Calculated properties

- Ga3In8 (C2/m, #12): DFT (PBEsol) V/N 23 Å³ per atom
- TaLaSrBaO6 (Cm, #8), +3% [001] uniaxial strain: HSE06 hybrid DFT lattice constant a 10.40 Å, unit-cell edge length b 5.960 Å, unit cell dimension c 6.259 Å, theoretical density 6.745 g/cm3, mean nearest-neighbour distance 2.163 Å, d_min(La–first shell) 2.371 Å
- FeBe5 (F-43m, #216): WC DOS near EF (about ±0.2 eV) 0.536 states/eV per atom, DOS spin polarization near EF -55.93 %, highest spin moment of any atom 1.313 Bohr magnetons
- Cd6S2Se3Te (Cm, #8), biaxially strained by -0.8% in the (001) plane: GW (G0W0@r²SCAN) calculated VBM–CBM gap 1.3 eV
- W2PbSrO8 (I-4, #82): GAM E_f -2.0 eV/atom
- InGeP (P63mc, #186): r2SCAN meta-GGA V/N 22 Å³ per atom
- alpha-Sr2VO4 (I4/mmm), +1.5% biaxial strain in the (001) plane, other dimensions held: DFT (PBEsol) net magnetic moment μ 0.1 μB/atom
- Mn3CrMo4 (P4/mmm, #123): PET-OMat-S (machine-learned potential) V/N 13 Å³ per atom